Calculated properties

| compound | symmetry | case | method | remark | result | experiment |
|---|---|---|---|---|---|---|
| dihafnium sulfide | P6$_{3}$/mmc, no. 194 | - | SevenNet-l3i5 (machine-learned potential) | - | lowest Γ-point phonon frequency excluding acoustic modes (imaginary reported as negative) 50.05 cm⁻¹ | - |
| Ca$_{2}$RhAgGa | Imm2, no. 44 | - | r²SCAN | - | lowest Γ-point phonon frequency excluding acoustic modes (imaginary reported as negative) 86.84 cm⁻¹ | - |
| chalcopyrite cadmium silicon phosphide | - | uniaxial [110] strain of +1.2% | PBEsol | - | calculated bandgap energy 1.17 eV | unstrained CdSiP2 (chalcopyrite, I-42d): band gap 2.2 eV (298 K) |
| In$_{2}$BP$_{3}$ | I$\bar{4}$m2, no. 119 | uniaxial [001] strain of +1.5% | LDA | - | calculated bandgap energy 0.28 eV | - |
| InGaAlSb$_{3}$ | Cm, no. 8 | - | PBEsol | - | mean atomic volume 30.7 Å³/atom | - |
| K$_{2}$Li$_{2}$SnTe$_{4}$ | Fmm2, no. 42 | - | LDA | - | directionally averaged hole effective mass (harmonic mean) 0.656 m_0 | - |
| Cr$_{4}$Pd | Fmmm, no. 69 | - | PBEsol | - | ΔE$_{f}$ 0.14 eV/atom | - |
| InGa$_{2}$NAs$_{2}$ | Imm2, no. 44 | shear strain of +2.25% between the [100] and [001] directions | mBEEF | - | electronic density of states near the Fermi level (within about 0.2 eV) 0.044 states/eV per atom | - |
| SnSb2S2Te2 | R3m | - | rVV10 | - | ΔE$_{f}$ -0.28 eV/atom | - |
| AlIn2N3 | Imm2 | - | HSE06 | - | calculated bandgap energy 1.61 eV | - |
| Mg2AgGaTe4 | I-42m | - | PET-OMAD-S (machine-learned potential) | - | mean atomic volume 31.7 Å³/atom | - |
| Ti2ZrS4Se2 | P3m1 | -0.5% biaxial strain in the (0001) plane | HSE06+D3(BJ) | doubtful | calculated bandgap energy 0.41 eV | - |